According to r2SCAN+rVV10, InGaS<sub>3</sub> (R3m) has a mean electron mass within the layers of 0.18 mₑ.
According to r2SCAN+rVV10, GaTeCl (Pnnm) has a mean electron mass within the layers of 0.33 mₑ.
At the r2SCAN+rVV10 level, Y<sub>2</sub>CI<sub>2</sub> (R-3m) shows a mean electron mass within the layers of 0.37 mₑ.
According to r2SCAN+rVV10, Sn<sub>2</sub>SeCl<sub>2</sub> (P-3m1) has a mean electron mass within the layers of 0.25 mₑ.